formula; space group; theory; remark; formation energy [eV/atom]
monoclinic Ge9C; #8; DFT (PBE); -; 0.23
trigonal Cd2PbS2Se; #156; r2SCAN meta-GGA; doubtful: it includes the strain energy of another functional's geometry; -0.63
tetragonal SnZnO2; #99; DFT (PBE); doubtful: it includes the strain energy of another functional's geometry; -1.13
trigonal Sc2LaN3; #164; PET-OMat-S (machine-learned potential); -; -1.62